First-principles data

## Gd2RuB6 (Pbam), 155Gd Mössbauer spectrum
r²SCAN results
mean isomer shift against a source in SmPd3: 0.42 mm/s